Ti4N (space group Pm-3m), F substituting for N, 12.5% F by vdW-DF2 => density of states within about 0.4 eV of the Fermi energy 1.004 states/eV per atom
BaAg3Sn (space group I4mm, #107) by HSE06 (remark: doubtful: it includes the strain energy of another functional's geometry) => formation enthalpy -0.3 eV per atom
ScZrRuIn (space group P4mm, #99), (110)-oriented surface, 11.4 Å thick film by HISS => calculated band-gap energy 0.0 eV
BaCF (space group C2/m, #12) by r2SCAN => lattice parameter along the a axis 7.712 Å, lattice constant b 4.383 Å, c-axis lattice parameter 7.662 Å
TaNb5As2P4 (space group P1, #1), Ti substitutional on Ta (TiTa), site fraction 1/4 by r2SCAN+rVV10+SOC (remark: doubtful: it includes the strain energy of another functional's geometry) => substitution energy E_sub -0.3 eV
La2Ni2Au (space group Cmmm, #65) by PBEsol => volume 21 Å3/atom
EuCuSb (space group P63/mmc, #194), neutral antisite Sb on the Cu sublattice (SbCu), cell size N_atoms = 24 by r2SCAN (remark: doubtful: the average over energy may be far from the value at the Fermi level itself, and can even change the other way) => density of states within about 0.4 eV of the Fermi energy 1.680 states/eV per atom, spin polarization near the Fermi level 93.38 %
wurtzite beryllia by LDA => calculated largest Eg near the Fermi energy 7.570 eV, calculated gap between the highest occupied and lowest unoccupied levels 7.570 eV [measured: band gap = 10.6 eV]
tin(IV) selenide (space group R-3m, #166), atomically thin sheet, 5L by r2SCAN+D3(BJ) => electron affinity χ 5.6 eV [measured: SnSe2 (P-3m1): electron affinity = 5.18 eV (n-type)]
Hf3Ir3Co3Al2In (space group Imm2, #44) by SevenNet-0 (machine-learned potential) => compression modulus 186 GPa
ScZr4In (space group Cmmm, #65) by HSE06 (remark: doubtful: it includes the strain energy of another functional's geometry) => formation enthalpy -0.2 eV per atom
InSb2Te3Se (space group Pm, #6) by PET-MAD-S 1.6 (machine-learned potential) (remark: doubtful: it includes the strain energy of another functional's geometry) => formation enthalpy -0.2 eV per atom